Computed values

The reaction Zn-O-H* + AlMe3 → Zn-O-AlMe2* + CH4 (next cycle's ligand exchange; following O-H* + ZnMe2 → O-ZnMe* + CH4 and then O-ZnMe* + H2O → O-Zn(OH)* + CH4; the grafted Zn is bonded to one O and one OH of the surface) on low-cristobalite SiO₂(101) carrying 4.9 single (Q³) SiOH groups per 100 Å² (1.63 nm² cell) was studied in rev-vdW-DF2//r²SCAN+rVV10 (remark: r2SCAN+rVV10 missed its lab check on barriers), where its reaction barrier with respect to the adsorbed initial state equals 1.09 eV, its E(TS) − E(separated reactants) equals -0.56 eV and its reverse activation energy relative to the adsorbed products equals 1.34 eV.